Calculated properties

Formula	Space group	Theory	Formation energy from the elements [eV/atom]
Rb2AgAuCl6	I4/mmm	r²SCAN+rVV10	-1.3
Ba2Cu2VF12	P-1	r²SCAN+U	-3.1
Co5SiB2	I4/mcm	r2SCAN meta-GGA	-0.2
La5CoZn2	Pbam	r2SCAN meta-GGA	-0.2
Sc2ZrGaC	P4/mmm	r2SCAN meta-GGA	-0.7
C18H19NO	P-1	r²SCAN+rVV10	-0.1
Rb3Na2I3Cl2	I4/mmm	r²SCAN+rVV10	-1.8
Li4Yb(BO3)2	Pnnm	r2SCAN meta-GGA	-2.6
MgAl8	I4/mmm	r2SCAN meta-GGA	0.0
Ti4MnCu3	P4/mmm	r2SCAN meta-GGA	-0.1
Dy5B2C5	P4/ncc	r2SCAN meta-GGA	-0.6
Sr3CaRh	C2/m	r2SCAN meta-GGA	-0.2